Calculated properties

perovskite SrHfO3, (111) film at +2% biaxial strain, space group P21/c, pseudocubic axes a ≤ b ≤ c / LDA (remark: the same calculation in PBEsol on the r2SCAN+rVV10 structure missed its lab check) / optical permittivity along a 4.47 / optical permittivity along b 4.47 / optical permittivity along c 4.45